DFT results

MGGAC gives B substituting for C (site 1 of 4) in AgC6F5 in Cmcm (8.33% B) a M_tot per cell of 0.998 μ_B and a largest single-site spin moment (m_max) of 0.206 μ_B.
r2SCAN+D3(BJ) predicts that a sheet of BiIn2Sb3Te9 in Cm (1 layer) has a computed min. direct gap of 0.402 eV.
PBEsol gives AgAuS2 in C2/m, #12 a ΔHf of -0.08 eV/atom.
PBEsol predicts that Pt at the Co position (Pt_Co) in L21 Co2FeSi (1 in 16) has an electronic density of states near the Fermi level (within about 0.4 eV) of 1.099 states/eV per atom, a spin polarization near the Fermi level of -66.75 %, a M_tot per cell of 41.12 μ_B and a largest single-site spin moment (m_max) of 2.719 μ_B.
optB88-vdW gives the (010) facet of CGe3Si in Cm, #8 (3.7 Å film) (remark: doubtful: it includes the strain energy of another functional's geometry) a surface formation energy of 0.80 J/m².
PBEsol gives the (100) facet of BaFGaSb in P4/nmm, #129 (7.2 Å film) (remark: doubtful) an electronic density of states near the Fermi level (within about 0.2 eV) of 0.215 states/eV per atom.
r²SCAN gives vanadium at the Cr position in Cr2K2O7 in C2/c, #15 (1 in 8) a substitution energy E_sub of -0.20 eV.
HSE06 gives Al7Zn2 in P-31m, #162 (remark: doubtful) an electronic density of states near the Fermi level (within about 0.4 eV) of 0.291 states/eV per atom.